CCSD(T)//PBE0-D3(BJ) gives the gas-phase reaction Ru(allyl)2(cod) → Ru(allyl)2 + cod (cod: 1,5-cyclooctadiene) (remark: not checked against measurements; a ground state's spin is unsure) a bond dissociation enthalpy at 298 K of 259.2 kJ/mol.
ωB97M(2)//PBE0-D3(BJ) gives the gas-phase reaction TiCl(OH)3 → TiCl(OH)2 + OH (remark: not checked against measurements) a bond dissociation enthalpy at 298 K of 434.6 kJ/mol.
PBE0-D3(BJ) predicts that the gas-phase reaction Sc(tBu)3 → Sc(tBu)2 + tBu (remark: not checked against measurements) has a bond dissociation enthalpy at 298 K of 243.2 kJ/mol and a reaction entropy at 298 K and 1 bar of 209 J/(mol K).
ωB97M(2)//PBE0-D3(BJ) gives the gas-phase reaction Ga(NEt2) → Ga + NEt2 (remark: not checked against measurements) a bond dissociation enthalpy at 298 K of 307.7 kJ/mol.
r2SCAN-D4//PBE0-D3(BJ) gives the gas-phase reaction SiMe3(NSi2H6) → SiMe3 + NSi2H6 (NSi2H6: disilylamido) (remark: not checked against measurements) a bond dissociation enthalpy at 298 K of 449.6 kJ/mol.
r2SCAN-D4//PBE0-D3(BJ) gives the gas-phase reaction TaCl5(OH2) → TaCl5 + H2O (remark: not checked against measurements) a bond dissociation enthalpy at 298 K of 69.5 kJ/mol.
PBE0-D3(BJ) gives the gas-phase reaction GeCl2(NMe3) → GeCl2 + NMe3 (remark: not checked against measurements) a bond dissociation enthalpy at 298 K of 111.4 kJ/mol and a reaction entropy at 298 K and 1 bar of 165 J/(mol K).
ωB97M(2)//PBE0-D3(BJ) gives the gas-phase reaction AlCl2(SMe) → AlCl2 + SMe (remark: not checked against measurements) a bond dissociation enthalpy at 298 K of 366.9 kJ/mol.
PBE0-D3(BJ) gives the gas-phase reaction SiF3(dmp) → SiF3 + dmp (dmp: 3-dimethylaminopropyl) (remark: not checked against measurements) a bond dissociation enthalpy at 298 K of 414.1 kJ/mol and a reaction entropy at 298 K and 1 bar of 221 J/(mol K).
PBE0-D3(BJ) gives the gas-phase reaction V(OMe)4 → V(OMe)3 + OMe (remark: not checked against measurements) a bond dissociation enthalpy at 298 K of 327.1 kJ/mol and a reaction entropy at 298 K and 1 bar of 191 J/(mol K).
ωB97M(2)//PBE0-D3(BJ) predicts that the gas-phase reaction In(SiMe3)3 → In(SiMe3)2 + SiMe3 (remark: not checked against measurements) has a bond dissociation enthalpy at 298 K of 257.0 kJ/mol.
ωB97M-V//PBE0-D3(BJ) gives the gas-phase reaction AlBr2 → AlBr + Br (remark: not checked against measurements) a bond dissociation enthalpy at 298 K of 207.6 kJ/mol, a Gibbs energy of reaction at 298 K and 1 bar of 177 kJ/mol, a Gibbs energy of reaction at 500 K and 1 bar of 155 kJ/mol and a Gibbs energy of reaction at 700 K and 1 bar of 134 kJ/mol.
PBE0-D3(BJ) gives the gas-phase reaction BCl(NH2)2 → B(NH2)2 + Cl (remark: not checked against measurements) a bond dissociation enthalpy at 298 K of 509.2 kJ/mol and a reaction entropy at 298 K and 1 bar of 138 J/(mol K).
ωB97M-V//PBE0-D3(BJ) gives the gas-phase reaction WOF4(PMe3) → WOF4 + PMe3 (remark: this method missed its lab check) a bond dissociation enthalpy at 298 K of 91.1 kJ/mol, a Gibbs energy of reaction at 298 K and 1 bar of 49 kJ/mol, a Gibbs energy of reaction at 500 K and 1 bar of 18 kJ/mol and a Gibbs energy of reaction at 700 K and 1 bar of -12 kJ/mol.
r2SCAN-D4//PBE0-D3(BJ) predicts that the gas-phase reaction YH3 → YH2 + H (remark: not checked against measurements) has a bond dissociation enthalpy at 298 K of 288.1 kJ/mol.
ωB97M(2)//PBE0-D3(BJ) predicts that the gas-phase reaction AsMe2Cl → AsMe2 + Cl has a bond dissociation enthalpy at 298 K of 339.2 kJ/mol.
CCSD(T)//PBE0-D3(BJ) gives the gas-phase reaction Bi(NH2)3 → Bi(NH2)2 + NH2 (remark: not checked against measurements) a bond dissociation enthalpy at 298 K of 245.2 kJ/mol.
PBE0-D3(BJ) predicts that the gas-phase reaction Ge(iPr-fmd)2 → Ge(iPr-fmd) + iPr-fmd (iPr-fmd: N,N'-diisopropylformamidinato) (remark: not checked against measurements) has a bond dissociation enthalpy at 298 K of 288.1 kJ/mol and a reaction entropy at 298 K and 1 bar of 228 J/(mol K).
ωB97M(2)//PBE0-D3(BJ) gives the gas-phase reaction InF2 → InF + F (remark: not checked against measurements) a bond dissociation enthalpy at 298 K of 248.3 kJ/mol.
r2SCAN-D4//PBE0-D3(BJ) gives the gas-phase reaction La(NHtBu)3 → La(NHtBu)2 + NHtBu (remark: not checked against measurements) a bond dissociation enthalpy at 298 K of 347.2 kJ/mol.
r2SCAN-D4//PBE0-D3(BJ) gives the gas-phase reaction ZrCl2(OH)2 → ZrCl(OH)2 + Cl (remark: not checked against measurements) a bond dissociation enthalpy at 298 K of 492.4 kJ/mol.
CCSD(T)//PBE0-D3(BJ) predicts that the gas-phase reaction MnCp(C2H4)(CO)2 → MnCp(CO)2 + C2H4 (remark: a ground state's spin is unsure) has a bond dissociation enthalpy at 298 K of 158.1 kJ/mol.
r2SCAN-D4//PBE0-D3(BJ) gives the gas-phase reaction GeMe3(dmp) → GeMe3 + dmp (dmp: 3-dimethylaminopropyl) (remark: not checked against measurements) a bond dissociation enthalpy at 298 K of 295.5 kJ/mol.
ωB97M-V//PBE0-D3(BJ) in PySCF predicts that the gas-phase reaction BH3(PH3) → BH3 + PH3 (remark: this method missed its lab check) has a bond dissociation enthalpy at 298 K of 94.9 kJ/mol.
r2SCAN-D4//PBE0-D3(BJ) gives the gas-phase reaction WCp(CO)2(NO) → W(CO)2(NO) + Cp (remark: not checked against measurements) a bond dissociation enthalpy at 298 K of 529.7 kJ/mol.
ωB97M(2)//PBE0-D3(BJ) gives the gas-phase reaction W(OMe)6 → W(OMe)5 + OMe (remark: not checked against measurements) a bond dissociation enthalpy at 298 K of 329.5 kJ/mol.
r2SCAN-D4//PBE0-D3(BJ) predicts that the gas-phase reaction Ti(NHtBu)4 → Ti(NHtBu)3 + NHtBu (remark: not checked against measurements) has a bond dissociation enthalpy at 298 K of 331.4 kJ/mol.
ωB97M(2)//PBE0-D3(BJ) predicts that the gas-phase reaction MoCl3(OiPr)2 → MoCl3(OiPr) + OiPr (remark: not checked against measurements) has a bond dissociation enthalpy at 298 K of 287.5 kJ/mol.
ωB97M(2)//PBE0-D3(BJ) predicts that the gas-phase reaction AsH2(NCO) → AsH2 + NCO (remark: not checked against measurements) has a bond dissociation enthalpy at 298 K of 315.7 kJ/mol.
PBE0-D3(BJ) gives the gas-phase reaction SeH(OMe) → SeH + OMe (remark: not checked against measurements) a bond dissociation enthalpy at 298 K of 199.8 kJ/mol and a reaction entropy at 298 K and 1 bar of 139 J/(mol K).
r2SCAN-D4//PBE0-D3(BJ) gives the gas-phase reaction OsO4 → OsO3 + O (remark: not checked against measurements) a bond dissociation enthalpy at 298 K of 490.0 kJ/mol.
ωB97M(2)//PBE0-D3(BJ) gives the gas-phase reaction Cr(triaz)3 → Cr(triaz)2 + triaz (triaz: 1,3-diisopropyltriazenido) (remark: not checked against measurements) a bond dissociation enthalpy at 298 K of 305.9 kJ/mol.